First-principles data

crystal & symmetry & case & functional & remark & result \\
\hline
aqueous-phase process [Ru(C$_2$H$_7$NO)(H$_2$O)$_4$]²⁺ + H$_2$O → [Ru(C$_2$H$_7$NO)(OH)(H$_2$O)$_4$]⁺ + H⁺ & - & ligand, in any protonation state: ethanolamine & r2SCAN-D4/SMD//B3LYP-D4 with 12 explicit outer waters & the same calculation in ωB97M-V/SMD missed its lab check; the method's mean absolute error on like measurements is 2.6 log units & acidity constant pK_a at 25 °C 7.7 \\
a-In-Zn-O (cation ratio In:Zn = 5:1) & - & O atom (bonded to 4 In at 2.08 to 2.32 Å), pristine structure from quench run 5 & r2SCAN with semicore states & such values missed their lab check; a learned potential made the glass & ¹⁷O quadrupolar coupling constant C_Q 2.59 MHz \\
initially bare Cu$_2$O(111) surface at HBr coverage of 0.8 nm⁻² & - & lateral cell area of 1.24 nm² & r2SCAN+rVV10 & a rebuilt layer, which a real surface needn't reach; its electronic state is in doubt & initial-state mean Bader charge of the surface oxygen atoms that go on to bond 1 added H -1.08 e; mean net atomic charge (Bader) after modification, surface O with 1 added H neighbors -1.14 e; average backbond length to Cu before the modification for surface O bound to 1 of the added H (intact backbonds only) 1.796 Å; post-modification average O–Cu back-bond distance (unbroken bonds) at surface O sites with 1 added H 1.907 Å \\
gas-phase oxidative addition Ru(acac)2(CO) + CH3CH2I → Ru(C2H5)(acac)2I(CO) & - & acac: acetylacetonate & ωB97X-D3(BJ) & - & net charge on the Ru atom in reactant 1 by Hirshfeld partitioning 0.49 e; separation between the C and I atoms of the second reactant's reacting bond 2.13 Å; Mayer bond order of the second reactant's reacting carbon–iodine bond 1.03; net atomic charge of the reacting C in reactant 2 by Hirshfeld partitioning -0.08 e \\
wurtzite AlN with Mg on 6.25% of the cation sites and Mo on 2.08% of the cation sites & - & stress-free, one quasi-random Al44Mg3MoN48 cell, uniform polarization reversal through the layered hexagonal structure & DFT-PBEsol & not checked against measurements & polarisation switching barrier 149.7 meV per formula unit; energy difference between the reversed and initial states at fixed dopant positions -4.9 meV per formula unit; P$_{sp}$ (half the switching charge along c) 130.7 μC cm⁻² \\
amorphous indium gallium zinc oxide with an atomic ratio of In:Ga:Zn = 3:2:1 & - & O atom (bonded to 1 In and 2 Ga at 1.87 to 2.16 Å), pristine structure from quench run 3 & r2SCAN with semicore states & such values missed their lab check; a learned potential made the glass & ¹⁷O quadrupolar coupling constant C_Q 5.38 MHz \\
ordered Hf$_{0.5}$Zr$_{0.5}$O$_2$ & Pc & yttrium-on-hafnium substitution adjacent to an oxygen vacancy defect, ordered alloy, ground-state structure in each charge state & DFT-HSE06 & not checked against measurements & lowest principal value of the force dipole tensor at defect charge q = +1, Fermi level at the top of the valence band (positive when it dilates the crystal) 4.0 eV; median eigenvalue of P$_{ij}$ for q = +1 and E$_F$ = E$_v$ (positive = lattice expansion) 6.7 eV; highest principal component of the elastic dipole tensor, P$_{max}$ (charge state +1, Fermi level at the valence band maximum, positive for expansion of the host) 10.7 eV \\
Zn interstitial in a-MgSiO$_3$ & - & q = 0, average of the lowest-energy sites of the cells & DFT-r2SCAN & not checked against measurements; a learned potential made the glass & solution energy referenced to bulk Zn 1.22 eV; insertion energy relative to an isolated Zn atom -0.26 eV \\